Computed values

LDA run on perovskite SrZrO3 with 1 In for Zr and 1 F for O in 8 formula units, lowest arrangement found, stress-free, space group P1, pseudocubic axes a ≤ b ≤ c (remark: not checked against measurements; includes local shifts around the defects) finished: site-averaged Zr polar displacement δ_a = 0.001 Å, b component of the average Zr polar displacement = 0.006 Å, mean Zr polar displacement along the c axis = 0.018 Å, ionic polarization calculated from formal charges = 1.5 μC/cm2
LDA run on perovskite-phase SrZrO3 with 1 zinc substituted for zirconium and 1 oxygen vacancy for every 8 formula units, zero-stress geometry in P1, lowest-energy atomic arrangement found, axes chosen so that a_pc ≤ b_pc ≤ c_pc (remark: not checked against measurements; includes local shifts around the defects) finished: site-averaged Zr polar displacement δ_a = 0.038 Å, b component of the average Zr polar displacement = 0.014 Å, mean Zr polar displacement along the c axis = 0.006 Å, ionic polarization calculated from formal charges = 4.8 μC/cm2
r²SCAN+rVV10 run on 8-formula-unit perovskite SrZrO3 cell containing 1 Sc in place of Zr and 1 H on interstitial sites, zero-stress geometry in P1, lowest-energy atomic arrangement found, axes chosen so that a_pc ≤ b_pc ≤ c_pc (remark: not checked against measurements; includes local shifts around the defects) finished: site-averaged Zr polar displacement δ_a = 0.007 Å, b component of the average Zr polar displacement = 0.004 Å, mean Zr polar displacement along the c axis = 0.020 Å